{"compound": "Mg2PdAu3Zn10", "space_group": "#8", "method": "BEEF-vdW", "remark": "doubtful: it includes the strain energy of another functional's geometry", "enthalpy of mixing ΔH_mix from the Immm end members MgPd2Zn5 and MgAu2Zn5 [meV atom⁻¹]": 3.252}